1. IrCo₃ (R3̄m, no. 166): DFT-PBEsol E_f 0.10 eV/atom
2. Lu₄Co₇Sn₆ (Im3̄m, no. 229): DFT-PBE E_f -0.33 eV/atom